Simulation summary

bilayer of α-In2Se3-type Ga2Te3 (fourfold side down) on α-In2Se3-type Ga2Te3 (fourfold side up) midway between AcBbA BaAcB and AcBbA CbBaC stacking, sites lettered from the bottom, anions in capitals
functional: rev-vdW-DF2
remark: not checked against measurements; rough, as the gap is nearly or fully closed; a layer's own planes slip at some shifts, so it may keep its form only by symmetry; sensitive to the choice of valence shells
energy relative to AcBbA BaAcB stacking: 16.99 meV per unit cell
interlayer spacing between the facing atomic planes: 3.548 Å